Calculated properties

| Compound | Space group | Theory | Volume [Å³ per atom] |
|---|---|---|---|
| GeSi2O6 | No. 96 | DFT-r2SCAN | 14.3 |
| Be8GeSi2As2Se7 | P-4m2 | DFT-r2SCAN | 18.0 |
| HfS3 (hafnium trisulfide) | No. 11 | HSE06+D3 | 19.6 |
| BaTaVO6 | No. 4 | r2SCAN+rVV10 | 13.0 |
| SrRhAl4Si2 | No. 123 | DFT-r2SCAN | 18.8 |
| CdGe4Si4S | No. 160 | DFT-r2SCAN | 22.0 |
| Mg5In6 | No. 12 | DFT-r2SCAN | 23.9 |
| Zn2GeCl6 | No. 33 | DFT-HSE06 | 33.7 |